CaMo3O(PO4)3 (P2_1/m); r²SCAN+U; mean atomic volume: 13.0 A^3/atom
ScMoAl (Amm2); r²SCAN; mean atomic volume: 18.0 A^3/atom
Fe2Zn (P-3m1); r²SCAN; mean atomic volume: 12.1 A^3/atom
Pd5Ag5Au2 (C2/m); r²SCAN; mean atomic volume: 16.2 A^3/atom
Au3InBi (P21/m); r²SCAN; mean atomic volume: 22.1 A^3/atom
CaScIrO6 (P-31c); r²SCAN; mean atomic volume: 13.0 A^3/atom
TmZn12 (I4/mmm); r²SCAN; mean atomic volume: 14.9 A^3/atom
Rb4NbO4 (I-4); r²SCAN+rVV10; mean atomic volume: 29.4 A^3/atom
Li5CuF8 (R-3m); r²SCAN; mean atomic volume: 9.7 A^3/atom
La2MgCoTe (P4/mmm); r²SCAN+rVV10; mean atomic volume: 26.2 A^3/atom
Zr4SiC2As (P-6m2); r²SCAN; mean atomic volume: 16.4 A^3/atom
Ba3Ca2Mg3 (Immm); r²SCAN; mean atomic volume: 42.6 A^3/atom
Na2CoS2 (Ibam); r²SCAN; mean atomic volume: 20.2 A^3/atom
La3BiAs (Pnma); r²SCAN+rVV10; mean atomic volume: 32.3 A^3/atom
GdYAgIn (F-43m); r²SCAN; mean atomic volume: 25.8 A^3/atom
Pd3In2S2 (R-3m); r²SCAN; mean atomic volume: 19.0 A^3/atom